First-principles data

DD-PBE0 on HSE06 geometries gives Ni on La's site in hexagonal La2O3 (space group P-3m1) (charge 0, spin 3/2, about C3v symmetry, nucleus: La with 7 O at 2.34 to 2.74 Å, 3.34 Å from the atom with the most spin, mean of 3 alike) (remark: hardly checked against measurements for such a metal; the isotropic part lacks core polarization) a ¹³⁹La isotropic hyperfine coupling constant of -1.47 MHz and an axial component T of the ¹³⁹La A-tensor (A∥ = a_iso + 2T) of 0.33 MHz.